Calculated properties

When gaseous ZnEt(SMe) (name: ethyl(methanethiolato)zinc) is calculated with ωB97X-D3(BJ), the zero point energy (ZPE) is 2.833 eV.
When a free-standing 1.75 nm thick (110) film of Au [Fm-3m] (12 atomic layers, 300 K, current along [001]) is calculated with PBEsol on rescaled r²SCAN geometries (remark: not checked against measurements), the ballistic conductance normalised to width is 16.7 G₀/nm, the Sharvin conductance per unit cross section G_Sh/A is 0.747 ×10¹⁵ S/m², the per-area ballistic conductance ratio (G/A)/(G/A)_bulk is 0.846 and the fraction of bulk conductivity at the same constant scattering time is 0.703.
We ran r2SCAN on the Σ9 (114)[1-10] symmetric tilt grain boundary in rock-salt TiC and found that its largest interstitial void radius, measured to the nearest nucleus is 2.07 Å.
We ran r²SCAN-D4//ωB97X-D3(BJ) on the reactant complex of the gas-phase reaction Hf(CH3)2Cp2 + Si(OH)2(OSiH3)2 → Hf(OSi(OH)(OSiH3)2)(CH3)2Cp + CpH (singlet; second reactant: a molecular model of a geminal silanol; surface modeled: silica) (remark: not checked against measurements) and found that its ΔH(298 K) relative to separated reactants is -26.9 kJ mol⁻¹.
When an O atom (bonded to 1 In, 2 Ga and 1 Zn; 3.94 Å from the defect) at interstitial H (charge +1; as a hydroxyl; nearest metals In at 2.7 Å, Ga at 2.7 Å, In at 2.8 Å, In at 2.8 Å and Ga at 3.2 Å) in amorphous In-Ga-Zn oxide (In:Ga:Zn = 4:2:3) is calculated with r2SCAN (remark: such values missed their lab check; a learned potential made the glass), the NQCC C_Q for ¹⁷O is 3.28 MHz and the quadrupolar asymmetry parameter η_Q is 0.74.
When an isolated system of one neutral strontium atom and one neutral thallium atom (spin-polarized (unrestricted), lowest state found) is calculated with scalar-relativistic r²SCAN, the 2M_S at R = 0.35 Å is 1, the 2M_S at R = 0.4 Å is 3, the 2M_S at R = 0.45 Å is 5, the 2M_S at R = 0.5 Å is 5, the 2M_S at R = 0.6 Å is 5 and the 2M_S at R = 0.7 Å is 1.
We ran r²SCAN+rVV10//rev-vdW-DF2 on CHCHCHCC* on Cu(111) (remark: the same calculation in rev-vdW-DF2 missed its lab check) and found that its reaction energy of formation from gaseous CH4 and gaseous H2 is 8.32 eV.
When a substitutional nitrogen impurity (N_O) in an amorphous oxide of In and Ga in the atomic ratio 2:1 (O site, original bond lengths 1.81 Å (Ga), 2.14 Å (In), 2.28 Å (In), Fermi energy at the CBM, relative to ½N2 and ½O2) is calculated with HISS (remark: a learned potential made the glass; not checked against measurements, and a related check on crystals missed; a single hole may be bound too weakly; one site in one model), the E_form, charge state 0 is 4.45 eV.
When YCuAl [P-62m] (r2SCAN structure) is calculated with r²SCAN with spin–orbit coupling, the (ρ₀λ)_a, constant mean free path is 16.8 ×10⁻¹⁶ Ω m², the product of bulk resistivity and electron mean free path for current along c, with constant mean free path is 11.6 ×10⁻¹⁶ Ω m² and the resistivity scaling figure of merit ρλ (constant-λ approximation, from orientation-averaged σ) is 14.6 ×10⁻¹⁶ Ω m².
We ran ωB97M-V//PBE0-D3(BJ) on the gas-phase reaction SnH2F2 → SnH2F + F and found that its BDE_298 is 492.1 kJ mol⁻¹, its Δ_rG (298 K, 1 bar) is 450 kJ mol⁻¹, its Δ_rG (500 K, 1 bar) is 421 kJ mol⁻¹ and its Δ_rG (700 K, 1 bar) is 392 kJ mol⁻¹.
We ran r2SCAN on an In atom (bonded to 6 O; 3.53 Å from the defect) at an O vacancy (charge +2; the missing O was bonded to 3 In and 1 Zn; nearest metals In at 2.4 Å, In at 2.5 Å, In at 2.6 Å, Zn at 2.8 Å and In at 3.5 Å) in amorphous In-Ga-Zn-O (In:Ga:Zn = 3:1:2) (remark: such values missed their lab check, which had only other elements; a learned potential made the glass) and found that its C_Q(¹¹⁵In) is 192 MHz and its quadrupolar asymmetry parameter η_Q is 0.26.
When one H2 molecule in HfO2 in the amorphous state (at one supercell's bottleneck, ringed by 4 Hf and 4 O atoms and centred 1.28 Å from the nearest atom of the empty host, with a closest H–O contact of 1.48 Å) is calculated with rev-vdW-DF2 on r²SCAN+rVV10 geometries (remark: not checked against measurements; a learned potential made the glass; bonds of the glass change; for the intact gas, which may also react with the glass), the permeation energy barrier ΔE_perm (top of the easiest pathway through the glass, with the free gas as zero) is 2.61 eV and the diffusion barrier (highest point on the lowest-barrier path through the glass, relative to the lowest-energy site) is 2.17 eV.
We ran transition-state theory on r²SCAN+rVV10 on the etch step (*Ge)2SiCl2 + HCl(g) → (*Ge)SiCl3 + *GeH (HCl breaking the Si-Ge back bond; once the site has reacted with 1 Cl2; Ge in place of three of the site's Si neighbours) on Cl-terminated Si(100)-(2×1), one Cl per dimer atom (lateral cell area of 1.18 nm²) (remark: this method missed its lab check on barriers; a lower path may exist; includes the strain of a crowded layer) and found that its log10 of the rate per vacant site in s⁻¹ for barrier crossing from the gas phase, 1 Torr and 25 °C is -24.2, its log10 of the rate per vacant site in s⁻¹ for barrier crossing from the gas phase, 1 Torr and 250 °C is -12.9, its log10 of the rate per vacant site in s⁻¹ for barrier crossing from the gas phase, 1 Torr and 600 °C is -6.7, its log10(k/s⁻¹) from the adsorbed state at 25 °C is -18.5 and its log10(k/s⁻¹) from the adsorbed state at 250 °C is -6.2.
When the gas-phase ion-pair formation e⁻ + HfCpF2 → HfCpF⁺ + F⁻ + e⁻ is calculated with r²SCAN-D4//ωB97X-D3(BJ) (remark: not checked against measurements), the reaction threshold energy from thermochemistry at 0 K is 10.02 eV.
When dicarbonyl(cyclopentadienyl)(ethyl)ruthenium adsorbed on amorphous TiO2 surface with an OH density of 4.1 nm⁻² (lateral cell area: 1.46 nm²) is calculated with r²SCAN+rVV10 (remark: not checked against measurements; one patch of a glass that a learned potential made), the adsorption energy of the intact molecule, negative when bound is -0.97 eV.
When interstitial F in ZrSi2 [Cmcm] is calculated with RPBE + defect scattering theory (remark: not checked against measurements; a host atom left its site as it relaxed), the Tr(Δρ_0)/(3c) (c → 0) is 28.8 μΩ cm per at.%.
We ran HSE06-D3//r²SCAN+rVV10 on adsorption structure of XeF2 on dehydrated a-SiO2 bearing 1.4 free OH nm⁻² and strained, surface-exposed silicon atoms (molecular adsorbate, areal density 0.69 nm⁻²) (remark: the same calculation in r2SCAN+rVV10 missed its lab check; one small patch, and a learned potential made the glass; the surface is metastable, as it has a lower form; at best metastable, as a reacted form is lower in r2SCAN+rVV10) and found that its energy of adsorption, negative when adsorption is favorable is -0.87 eV.
When Ta_Hf in free-standing monolayer 1T-HfSe2 is calculated with HSE06 (remark: a lower bound, as the guest's own compounds aren't counted; not checked against measurements), the formation energy of the neutral defect, Hf-rich, relative to body-centred cubic Ta is 2.36 eV and the formation energy of the neutral defect, Se-rich, relative to body-centred cubic Ta is -2.29 eV.
When a Si dangling bond (backed by two Si and one Ge, a model of the Pb1 centre) near the interface of SiO2 on fully strained Si0.75Ge0.25(001) (a_∥ = a_Si) (1.0 Å into the Si0.75Ge0.25 from interface 1, total charge 0, reaction: Si-H + HF → Si-F + H2) is calculated with HISS (remark: one path at one site in one model; the products have a lower arrangement; not checked against measurements), the energy of the final state with respect to the neutral passivated site alone and a free HF molecule is 0.09 eV.
We ran ωB97M-V/SMD//B3LYP-D4 with 12 explicit outer waters plus a DLPNO-CCSD(T) correction found without them on the addition of H⁺ and HSO4⁻ to [Hf(OH)4(H2O)2](aq) with loss of H2O to produce [Hf(SO4)(OH)2(H2O)3](aq) (ligand, in any protonation state: sulfate) (remark: not checked against measurements, and ωB97M-V/SMD's mean absolute error on binding constants is 1.8 log units) and found that its base-10 logarithm of the equilibrium constant at 25 °C is 11.4.
We ran r²SCAN+rVV10//rev-vdW-DF2 on CCN/IrSi(011), Si-terminated, axes b < a < c (remark: the same calculation in rev-vdW-DF2 missed its lab check) and found that its formation energy relative to CH4(g), NH3(g) and H2(g) is 4.94 eV.
We ran optB88-vdW//rev-vdW-DF2 on the reaction Ir(CH2CHCH2)3(g) + 9/2 N2H4(g) → Ir(s) + 9 HCN(g) + 12 H2(g) (remark: this method missed its lab check, putting depositions too far uphill) and found that its ZPE-uncorrected reaction energy (electronic energies only) is 8.71 eV, its reaction Gibbs energy at 200 °C with all gaseous species at partial pressures of 1 bar is -4.63 eV, its reaction Gibbs energy at 300 °C with all gaseous species at partial pressures of 1 bar is -6.77 eV and its reaction Gibbs energy at 400 °C with all gaseous species at partial pressures of 1 bar is -8.93 eV.
We ran r²SCAN+rVV10 on rev-vdW-DF2 geometries on an ordered monolayer of the carboxylic acid C9H18O2 (R-COOH → RCOO* + ½ H2, R = octyl) on clean Ta(110) (remark: this kind of calculation missed its lab check; at one density or more, a carboxylate has bent over, and binds through its carbon too) and found that its surface density that minimises the energy per adsorbed molecule (3.72, 4.35 and 5.21 compared) is 3.72 molecules/nm².
We ran r²SCAN-D4//ωB97X-D3(BJ) on the reactant complex of the gas-phase ligand exchange Co(CH2CHCH2)(CO)3 + Al(CH3)2Cl → CoCl(CO)3 + Al(CH2CHCH2)(CH3)2 (singlet) (remark: not checked against measurements) and found that its ΔH(298 K) relative to separated reactants is -31.8 kJ mol⁻¹.
We ran r²SCAN+rVV10//rev-vdW-DF2 on CH3 transfer from adsorbed Al(Me-amd)(CH3) to the Al/Rh-terminated RhAl(110) surface to form adsorbed Al(Me-amd) (Me-amd: N,N'-dimethylacetamidinate) (remark: the same calculation in rev-vdW-DF2 missed its lab check) and found that its forward barrier E_a,fwd, referenced to the adsorbed reactant is 0.66 eV.
When the reaction CH3Cl* → CH3* + Cl* on Ni/Si-terminated NiSi(111) is calculated with optB88-vdW//rev-vdW-DF2 (remark: not checked against measurements), the surface reaction energy ΔE, each adsorbate in its own cell is -2.51 eV.
We ran r²SCAN-D4//ωB97X-D3(BJ) on the gas-phase dissociative electron attachment e⁻ + SiMe3(Me-amd) → SiMe3 + Me-amd⁻ (Me-amd: N,N'-dimethylacetamidinato) (remark: not checked against measurements) and found that its reaction threshold energy from thermochemistry at 0 K is 2.17 eV.
We ran r²SCAN with half a core hole on an O atom (neighbours Ga at 1.89 Å (which has 4 O), In at 2.12 Å (3 O), In at 2.15 Å (5 O); 3.39 Å from the defect) at an O vacancy (charge 0; the missing O was bonded to 2 In and 2 Zn; nearest metals In at 1.5 Å, Zn at 2.3 Å, In at 2.3 Å, Zn at 3.3 Å and Ga at 3.4 Å) in low-density amorphous InGaZnO4 (5.24 g/cm³) (remark: such values missed their lab check; a learned potential made the glass) and found that its O K-edge absorption onset shift relative to the same atom without the defect is -0.86 eV and its O K-edge XAS centroid shift vs. the same atom in the defect-free structure is -0.39 eV.
We ran HSE06-D3(BJ)//r²SCAN+rVV10 on the reaction AlCl* + F* + HCl(g) → AlCl2* + HF(g) at a top Al atom (originally bonded to 3 O and 3 F) on fluorinated (0001)-oriented alpha-phase Al2O3, fluorine areal density 15.3×10¹⁴ cm⁻² (lateral cell area of 1.37 nm²) (remark: not checked against measurements; a state may be metastable) and found that its ΔE of ligand uptake is 1.12 eV.
We ran r2SCAN on SiC [P63mc] (4H polytype, in uniaxial strain normal to (0001), lateral lattice held) and found that its interatomic distance of the most elongated Si-C neighbor pair at 15% strain in tension is 2.238 Å, its interatomic distance of the most elongated Si-C neighbor pair at 16.5% strain in tension is 2.294 Å and its interatomic distance of the most elongated Si-C neighbor pair at 18% strain in tension is 2.355 Å.
When a Zn atom (neighbours O at 1.95, 1.98 and 2.01 Å; nearest metal Zn at 2.88 Å; 1.91 Å from the defect) with the most spin in its sphere at an O vacancy (charge +1; the missing O was bonded to 4 Zn; nearest metals Zn at 1.9 Å, Zn at 2.1 Å, Zn at 2.3 Å, Zn at 2.4 Å and Zn at 3.4 Å) in amorphous indium zinc oxide with an atomic In:Zn ratio of 1:3 is calculated with r2SCAN (remark: a learned potential made the glass; the structure isn't a minimum in HSE06; it may ionize in a larger cell; this form is never the stable one in HSE06), the s-orbital spin population in the atom's PAW sphere is 0.058 electrons, the p-orbital spin population in the atom's PAW sphere is 0.048 electrons and the on-site d spin population (PAW sphere) is -0.003 electrons.
We ran LDA on AlN (wurtzite) ((0001) epitaxial film, biaxial strain of 0%, spatially uniform P reversal passing through hexagonal BN-like layers) (remark: not checked against measurements) and found that its ΔE_sw (switching barrier) is 405.3 meV per formula unit.